Calculated properties

crystal & space group & method & result \\
\hline
BaAlB4O8(OH)·H2O & C2/c & r2SCAN + spin-orbit coupling & valence-band spin splitting 0.00 meV; valence-band spin-splitting coefficient α 0.00 eV Å; conduction-band spin splitting 0.00 meV; conduction-band spin-splitting coefficient α 0.00 eV Å \\
orthorhombic TlYSiS4 & P2_12_12_1 & r2SCAN+rVV10 & minimum silicon–sulfur bond distance d_min 2.10 angstrom; minimum yttrium–sulfur bond distance d_min 2.77 angstrom; minimum thallium–sulfur bond distance d_min 3.16 angstrom \\
monoclinic V2W3Mo2 & C2/m & r2SCAN meta-GGA & occupation n_3d per V atom 3.9; normalized first moment of the occupied V 3d projected density of states about EF -1.71 eV; occupation n_5d per W atom 4.9; normalized first moment of the occupied W 5d projected density of states about EF -2.68 eV; occupation n_4d per Mo atom 5.3; normalized first moment of the occupied Mo 4d projected density of states about EF -2.72 eV \\
BaYAgTe2Se & Cmcm & r2SCAN+rVV10 shifted to the HSE06 gap & n (E ∥ a, λ = 589 nm) 3.18; refractive index n along [010] at λ = 589 nm 3.11; nc(589 nm) 3.01 \\
trigonal Ta10Ge6C & P-31m & r2SCAN meta-GGA & formation energy -0.46 eV atom⁻¹ \\
Ba3PtAs4 & Immm & r2SCAN+rVV10 & bulk resistivity times mean free path along the axis where the product is largest 687 ×10⁻¹⁶ Ω m² \\
tetragonal Li2PaCl6 & P4_2/mnm & r2SCAN meta-GGA & electron effective mass in the ab plane 11 m_e \\
tetragonal Y2WO6 & P4_2/mnm & HSE06 hybrid DFT & calculated minimum direct band gap 4.11 eV; calculated E_gap with SO coupling 4.05 eV; calculated direct band gap with SOC 4.05 eV \\